Calculated properties

(11-20) ZnK4P2 surface (R-3m, No. 166), 13.9 Å film; PBEsol; mean nearest-neighbour distance 2.760 Å; extent of the slab's atomic coordinates along the surface normal 11.21 Å; shortest interatomic distance 2.193 Å
AlScO3 (R3c, No. 161); HSE06; calculated VBM–CBM gap 6.66 eV